Formula; Symmetry; Theory; Remark; Result; observed
rhombohedral InGaSbBi; R3m; PET-OMat-S (machine-learned potential); -; formation energy -0.02 eV/atom; -
L12 MnZn3; Pm-3m; GGA-PBE; not the ground state; "density of states within about 0.2 eV of the Fermi level 0.576 states/eV per atom; mean Fermi velocity 4.959 10⁵ m/s; spin polarisation near the Fermi level -30.26 %; largest spin moment on one atom 2.897 μB; energy relative to the P63/mmc structure -8.77 meV/atom"; MnZn3 (α): ordered moment = 2.5 μB (for Mn, neutron diffraction)